Calculated properties

formula; system; method; remark; result
monolayer WS2; etch step ClF3(g) → ClF2 (near the surface, with no covalent bond to it) + F (on 1 S), where the ClF2 is held as an anion (ClF3 breaking its Cl-F bond), 1.39 nm² cell; RPBE//r2SCAN+rVV10; not checked against measurements; "activation energy Ea with respect to the adsorbed reactant state 0.17 eV; barrier height relative to the separated reactants 0.24 eV; ΔE‡_rev -0.10 eV; effective activation energy Ea,eff (greatest rise from any state to any later state) 0.34 eV"
the aqueous equilibrium [NbO(H3SiO4)(OH)2(H2O)2] ⇌ [NbO(H3SiO4)(OH)3(H2O)]⁻ + H⁺; ligand, in any protonation state: silicate; LC-ωPBE-D3(BJ)/SMD//B3LYP-D4 with no outer waters and a literature proton hydration energy; "the same calculation in ωB97M-V/SMD missed its lab check; the method's mean absolute error on like measurements is 4.1 log units"; pKa (25 °C) 7.2
amorphous oxide with a metal composition of In:Ga:Zn = 3:1:2; In atom (bonded to 6 O at 2.07 to 2.40 Å), defect-free, quenched sample 6; HSE06 on r2SCAN geometries; "such values missed their lab check, which had only other elements; a learned potential made the glass"; ¹¹⁵In nuclear quadrupole coupling constant (C_Q) 308 MHz
gaseous CuH(acac); name: (acetylacetonato)hydridocopper; ωB97M-V without VV10//ωB97X-D3(BJ); not checked against measurements; electronic contribution to the mean static polarizability 15.1 Å3